sX-LDA predicts that a Pd-for-Cu substitution in ZnCu2Y3Mg3 in No. 157 (1 in 6) has a density of states within about 0.4 eV of the Fermi level of 0.710 states/eV per atom.

HSE06 hybrid DFT predicts that Au2PtIrBa6 in No. 146 has a density of states within about 0.4 eV of the Fermi level of 0.559 states/eV per atom.

r2SCAN meta-GGA predicts that a neutral Sc-on-Bi antisite in Sc5Si2Bi in No. 69 (32-atom cell) has a density of states within about 0.4 eV of the Fermi level of 1.074 states/eV per atom.

HSE06 hybrid DFT gives a neutral Ni vacancy defect (site 1 of 2) in Al6CuAgNi2 in No. 156 (40-atom cell) a density of states within about 0.4 eV of the Fermi level of 0.173 states/eV per atom.

optB88-vdW gives a Sn-for-Ga substitution (14-fold site) in Ga3Co4Cr in No. 123 (16.7% Sn) a density of states within about 0.4 eV of the Fermi level of 0.701 states/eV per atom, a net spin moment of the cell of 7.88 μB and a largest spin moment on one atom of 1.631 μB.

WC gives VZr2Ge6 in No. 21 a density of states within about 0.4 eV of the Fermi level of 0.432 states/eV per atom.

r2SCAN+D3(BJ)-ATM predicts that a neutral Ag vacancy in Sc4Pt2PdAg in R-3m (32-atom cell) has a density of states within about 0.4 eV of the Fermi level of 0.646 states/eV per atom.

HSE06 hybrid DFT gives Co3IrSi2 in No. 26 a density of states within about 0.4 eV of the Fermi level of 0.215 states/eV per atom, a spin polarisation near the Fermi level of 0.76 % and a largest spin moment on one atom of 1.805 μB.